Compound  Symmetry  Theory  Formation enthalpy [eV atom⁻¹]
HfNbSe2Te2  P-3m1  SCAN+rVV10  -0.95